Simulation summary

rev-vdW-DF2 gives CH3 on CH3-precovered Rh(111) (precoverage 6.0 nm⁻²) (surface cell area 1.01 nm²) (remark: this method missed its lab check on clean surfaces) an adsorption energy (negative values indicate binding) of -1.96 eV and a change in adsorption energy relative to the clean surface (positive = weaker binding) of 0.17 eV.